Pt on Ga's site in zinc-blende GaAs (F-43m) (charge +1, spin 1, about Cs symmetry, nucleus: As with 1 Pt at 2.43 Å and 3 Ga at 2.46 to 2.50 Å, 2.43 Å from the atom with the most spin, mean of 2 alike) was studied in HSE06 (remark: the ground state is unsure; sensitive to the k-mesh; the isotropic part lacks core polarization; in a test radical the isotropic part was over 25% off the all-electron value), where its principal ⁷⁵As hyperfine value (smallest in size) equals 14.2 MHz, its principal ⁷⁵As hyperfine value (middle in size) equals 25.3 MHz and its principal ⁷⁵As hyperfine value (largest in size) equals 107 MHz.